Simulation summary

We ran r²SCAN+U on triclinic MgCoO(PO4) (P-1) and found that its Pugh's ductility index (B/G) is 1.89, its v_l is 7.71 km s⁻¹, its transverse elastic wave velocity v_t is 4.29 km s⁻¹, its average sound velocity is 4.78 km s⁻¹, its T_D is 643 K and its minimum lattice thermal conductivity κ_min is 1.8 W m⁻¹ K⁻¹.